Compound  Symmetry  Theory  Result
intermetallic Pt6CuAl  P4/mmm  r2SCAN  mean Bader charge on platinum atoms -0.45 e; mean Bader charge on copper atoms 0.49 e; mean Bader charge on aluminum atoms 2.23 e
intermetallic Yb2Ni7  R-3m  r2SCAN  bare plasma frequency ω_pl 2.84 eV; rms band velocity at the Fermi level 1.54 ×10⁵ m/s; ρλ 14.5 ×10⁻¹⁶ Ω m²; minimum plasma energy ħω_p 2.44 eV; largest principal value of ω_p 3.02 eV; ρ_0λ along the best axis 13.7 ×10⁻¹⁶ Ω m²
spinel MgTi2S4  Fd-3m  r2SCAN  magnetization M 0.29 Bohr magnetons per atom
intermetallic ZrTa2Ru  Immm  r2SCAN  shortest Zr–Ru distance 2.79 Å; NN Ta–Ta separation 2.80 Å
Rh5Zn2GeB2  P4/mbm  r2SCAN  imaginary part of the interband dielectric function at 0.5 eV 40; imaginary part of the interband dielectric function at 0.75 eV 37; imaginary part of the interband dielectric function at 1 eV 39; imaginary part of the interband dielectric function at 1.25 eV 28; imaginary part of the interband dielectric function at 1.5 eV 22; imaginary part of the interband dielectric function at 2 eV 19
Cs2LiCmCl6  Fm-3m  r2SCAN+rVV10  highest nuclear quadrupole resonance frequency of chlorine 3.65 MHz
intermetallic Mg3Rh2PdSn3  P-62m  r2SCAN  bulk modulus K 105 GPa
CsAgPaS3 (cesium silver protactinium sulfide)  Cmcm  r2SCAN+rVV10  magnetization M 0.00 Bohr magnetons per atom
Ba2TeSe5  Cm  r2SCAN+rVV10  stiffness matrix element C46 -11.2 GPa
BaAu3As (barium gold arsenide)  I4mm  r2SCAN  imaginary part of the interband dielectric function at 3 eV 13; imaginary part of the interband dielectric function at 5 eV 5.0
C7H3NF2  P-1  r2SCAN+rVV10  ΔE(VB1–VB2) 0.10 eV
Zn2MnAl3S8 (zinc manganese aluminum sulfide)  R-3m  r2SCAN  mean Bader charge on zinc atoms 0.98 e; mean Bader charge on manganese atoms 1.36 e; mean Bader charge on aluminum atoms 2.38 e; mean Bader charge on sulfur atoms -1.31 e
Cs3Ag2ZnF9 (cesium silver zinc fluoride)  P4/mmm  r2SCAN  hyperbolic window width 0.08 eV; mean imaginary dielectric constant ε₂ due to interband transitions at wavelengths of 800 to 2500 nm 5.1
intermetallic HfMnFeAl  F-43m  r2SCAN  Hf 5d orbital occupancy per atom 3.4; mean energy of the filled hafnium 5d states measured from the Fermi level -2.36 eV; Mn 3d orbital occupancy per atom 5.6; mean energy of the filled manganese 3d states measured from the Fermi level -2.96 eV; Fe 3d orbital occupancy per atom 6.9; mean energy of the filled iron 3d states measured from the Fermi level -1.92 eV
Ag(AsF6)2  P-1  r2SCAN+rVV10  Ag magnetic moment 0.61 μ_B
TlCmS2  R-3m  r2SCAN+rVV10  E_above_hull 0.0 meV atom⁻¹; E_coh per atom 4.78 eV atom⁻¹; density 7.99 g/cm^3; total moment μ_tot 0.00 μB per formula unit; formation energy E_f calculated with spin–orbit coupling (SOC) -1.562 eV atom⁻¹